1. dissociative (e,2e) reaction of gas-phase Zr(O)H$_{2}$ leading to neutral Zr(O)H and the H⁺ ion: ωB97M-V//ωB97X-D3(BJ) (remark: not checked against measurements) 0 K thermochemical threshold energy 16.49 eV
2. (0001) surface of β-Si$_{3}$N$_{4}$ bearing 6.0 NH$_{2}$ and 6.0 NH per square nanometer, band of the antisymmetric N-H stretch of weakly hydrogen-bonded NH2 bonded to Si (2 modes per cell) at the reacting site after the step N-H* + Hf(MeCp)2Me(OMe) → N-Hf(MeCp)2(OMe)* + CH4, cell area 1.5 nm²: DFT-PBEsol (remark: not checked against measurements; the product may have lower forms; rough, from few k-points) infrared intensity per cell, sum of the two in-plane polarizations 390 km/mol